Compound  Case  Functional  Remark  Isotropic HFCC of ²⁹Si [MHz]  ²⁹Si anisotropic HFCC A_aniso (A∥ = A_iso + 2A_aniso) [MHz]
4H-silicon carbide  arsenic-on-silicon substitution paired with a boron-on-carbon substitution (AsSi–BC), 4H polytype, charge +1, spin 1/2, on the quasi-cubic site of C and the quasi-cubic site of Si, about C1 symmetry, nucleus: Si with 3 C at 1.87 to 1.90 Å and 1 B at 2.00 Å, 2.0 Å from the atom with the most spin  DD-PBE0 on HSE06 geometries  probably depends on the cell's size; the isotropic part lacks core polarization  -1.60  -13.9
silicon  substitutional gold impurity paired with a manganese interstitial (Au(Si)–Mn(i)), charge 0, spin 2, about Cs symmetry, nucleus: Si with 4 Si at 2.32 to 2.43 Å and 1 Mn at 2.50 Å, 2.5 Å from the atom with the most spin  PBEsol on HSE06 geometries  sensitive to the k-mesh; the isotropic part lacks core polarization  2.94  1.49